Calculated properties

1. Pd₂HgCu₃ (P4/mmm, tetragonal): BEEF-vdW volume 15 Å³ per atom